First-principles data

| formula | symmetry | theory | volume [Å³ per atom] |
|---|---|---|---|
| Mo2Si | P-31m | PBEsol | 17.3 |